gaseous MoO2(acac)2, acac: acetylacetonate by PBE0-D3(BJ) => shortest Mo-O distance from centre to ligand 1.675 Å, longest Mo–O distance, centre to ligand 2.219 Å, intrinsic atomic orbital charge of the central Mo atom 1.80 e, q_Bader of the central Mo 2.79 e
gaseous MoO2Cl2(NHMe2)⁺, doublet, in loosely held pieces, cation of: dichloro(dimethylamine)dioxomolybdenum by ωB97X-D3(BJ) => Mo-O distance (min.) 1.651 Å, Mo-Cl distance (min.) 2.213 Å, internuclear separation R(Mo–N) 4.195 Å
gaseous MoO(acac)⁺, triplet, cation of: (acetylacetonato)oxomolybdenum by ωB97X-D3(BJ) => shortest Mo–O bond length (central atom to ligand) 1.634 Å, center-to-ligand d_max(Mo–O) 1.965 Å, narrowest O–Mo–O angle 89 deg, largest oxygen–molybdenum–oxygen bond angle 130 deg
gaseous Mo(OMe)4⁺, doublet, cation of: tetramethoxomolybdenum by ωB97X-D3(BJ) => shortest Mo–O bond length (central atom to ligand) 1.805 Å, center-to-ligand d_max(Mo–O) 1.827 Å, narrowest O–Mo–O angle 103 deg, largest oxygen–molybdenum–oxygen bond angle 114 deg